First-principles data

At the DFT-LDA level, C49 ZrSi$_2$ shows a density of states within about 0.2 eV of the Fermi level of 0.223 states/eV per atom.
According to HSE06 hybrid DFT, tetragonal GaAl$_2$CaSi (space group I4mm, #107) (on the lattice of BaAl2GaSi) has a density of states within about 0.2 eV of the Fermi level of 0.358 states/eV per atom.
At the r2SCAN meta-GGA level, monoclinic Pt$_2$Co$_3$Al (space group P2/m, #10) (remark: doubtful: the cell isn't fully relaxed) shows a density of states within about 0.2 eV of the Fermi level of 0.773 states/eV per atom, a spin polarisation near the Fermi level of -59.52 % and a largest spin moment on one atom of 1.986 μB.
According to r2SCAN meta-GGA, rhombohedral Cu$_3$Mg$_2$Sb (space group R-3m, #166) has a density of states within about 0.2 eV of the Fermi level of 0.255 states/eV per atom.
At the r2SCAN meta-GGA level, B20 PtAl (space group P213) (+0.75% shear strain between [110] and [001]) shows a density of states within about 0.2 eV of the Fermi level of 0.192 states/eV per atom, an energy relative to the unstrained cell of 0.210 meV/atom and a shear stress of 0.615 GPa.
According to HSE06 hybrid DFT, orthorhombic CrMnB$_2$ (space group Amm2, #38) (on the lattice of WCrB2) has a density of states within about 0.2 eV of the Fermi level of 0.203 states/eV per atom and a largest spin moment on one atom of 3.606 μB.
At the HISS level, orthorhombic ordered Hf$_{0.75}$Zr$_{0.25}$N (space group Cmmm, #65) shows a density of states within about 0.2 eV of the Fermi level of 0.213 states/eV per atom.
At the OFR2 level, rhombohedral Ga$_3$RuCaLi (space group R3m, #160) shows a density of states within about 0.2 eV of the Fermi level of 0.612 states/eV per atom.
According to TM, cubic GaZr$_4$N$_3$ (space group Pm-3m, #221) has a density of states within about 0.2 eV of the Fermi level of 0.369 states/eV per atom.
According to TPSS, hexagonal PdPt (space group P-6m2, #187) has a density of states within about 0.2 eV of the Fermi level of 2.003 states/eV per atom, a mean Fermi velocity of 2.780 10⁵ m/s and an energy relative to the CuPt type structure of 50.57 meV/atom.
According to DFT-LDA, TiMo3 (space group Fm-3m) has a density of states within about 0.2 eV of the Fermi level of 0.752 states/eV per atom and a mean Fermi velocity of 5.915 10⁵ m/s.
At the HSE06 hybrid DFT level, B2 PdMn (space group Pm-3m, #221) (+2% biaxial strain in the (110) plane) (remark: not the ground state) shows a density of states within about 0.2 eV of the Fermi level of 0.356 states/eV per atom, a spin polarisation near the Fermi level of -20.48 %, a largest spin moment on one atom of 4.497 μB and a mean in-plane stress, positive in tension of 3.134 GPa. When unstrained PdMn (P4/mmm) is measured, the ordered moment is 4.4 μB (for Mn, neutron diffraction).
According to HSE06 hybrid DFT, orthorhombic V$_2$BC (space group Amm2, #38) has a density of states within about 0.2 eV of the Fermi level of 0.362 states/eV per atom, a mean Fermi velocity of 5.345 10⁵ m/s, a shear modulus (Hill average) of 239.2 GPa, a Young's modulus (Hill average) of 580.1 GPa, a Poisson's ratio (Hill average) of 0.212 and a longitudinal speed of sound in a polycrystal of 10.30 km/s.
At the rVV10 level, trigonal SnSeTe (space group P-3m1, #164) (on the lattice of PtSeTe) shows a density of states within about 0.2 eV of the Fermi level of 0.468 states/eV per atom.
According to r2SCAN meta-GGA, hexagonal Au$_2$Ni$_3$Y (space group P6/mmm, #191) has a density of states within about 0.2 eV of the Fermi level of 0.871 states/eV per atom.
At the r2SCAN meta-GGA level, TiWVC3 (space group P3m1) (+1% biaxial strain in the (10-10) plane) shows a density of states within about 0.2 eV of the Fermi level of 0.474 states/eV per atom, an energy relative to the unstrained cell of 4.056 meV/atom and a mean in-plane stress, positive in tension of 6.490 GPa.
At the r2SCAN+SOC level, HfNb2TaC4 (space group P2/m) shows a density of states within about 0.2 eV of the Fermi level of 0.326 states/eV per atom.
At the r2SCAN meta-GGA level, cubic ReV (space group Pm-3m, #221) shows a density of states within about 0.2 eV of the Fermi level of 0.443 states/eV per atom and a mean Fermi velocity of 5.245 10⁵ m/s.
According to WC, cubic TaHf$_3$As (space group Pm-3m, #221) has a density of states within about 0.2 eV of the Fermi level of 0.723 states/eV per atom.
According to BLYP, monoclinic NbTaZrSi$_6$ (space group P2, #3) has a density of states within about 0.2 eV of the Fermi level of 0.246 states/eV per atom.
At the HSE06 hybrid DFT level, hexagonal RuVNbC (space group P-6m2, #187) shows a density of states within about 0.2 eV of the Fermi level of 0.497 states/eV per atom.
At the rSCAN level, W2RuAl (space group Cmmm) shows a density of states within about 0.2 eV of the Fermi level of 0.775 states/eV per atom.
At the r2SCAN meta-GGA level, Ag2In3 (space group P-3m1) shows a density of states within about 0.2 eV of the Fermi level of 0.377 states/eV per atom.
According to r2SCAN+SOC, orthorhombic Ga$_4$LaCa (space group Imm2, #44) has a density of states within about 0.2 eV of the Fermi level of 0.433 states/eV per atom.
According to OFR2, beta1-Ni$_3$Si has a density of states within about 0.2 eV of the Fermi level of 0.559 states/eV per atom and a mean Fermi velocity of 1.532 10⁵ m/s.
At the rev-vdW-DF2 level, monoclinic SnPdTe$_4$ (space group C2/m, #12) shows a density of states within about 0.2 eV of the Fermi level of 0.355 states/eV per atom, a shear modulus (Hill average) of 13.94 GPa, a Young's modulus (Hill average) of 37.51 GPa and a Poisson's ratio (Hill average) of 0.346.
According to r2SCAN+rVV10, tetragonal Cu$_2$LaGeSi (space group I4mm, #107) has a density of states within about 0.2 eV of the Fermi level of 0.273 states/eV per atom.
According to DFT-LDA, tetragonal SnNi$_2$Ag (space group P4/mmm, #123) has a density of states within about 0.2 eV of the Fermi level of 0.613 states/eV per atom and a mean Fermi velocity of 3.852 10⁵ m/s.
At the optB88-vdW level, ZrPtPdZn (space group I-4m2) shows a density of states within about 0.2 eV of the Fermi level of 0.468 states/eV per atom and a mean Fermi velocity of 2.724 10⁵ m/s.
At the MS-B86bl level, rhombohedral InZnCuBa (space group R3m, #160) shows a density of states within about 0.2 eV of the Fermi level of 0.697 states/eV per atom and a mean Fermi velocity of 4.166 10⁵ m/s.
According to DFT (PBEsol), Ga3BNSb3 (space group Amm2) (on the lattice of Ga3BNAs3) has a density of states within about 0.2 eV of the Fermi level of 0.161 states/eV per atom.
At the BEEF-vdW level, tetragonal ZnMoNb$_2$ (space group P4/mmm, #123) (-1.5% uniaxial strain along [110]) shows a density of states within about 0.2 eV of the Fermi level of 0.510 states/eV per atom, an energy relative to the unstrained cell of 2.401 meV/atom and a uniaxial stress, positive in tension of -3.039 GPa.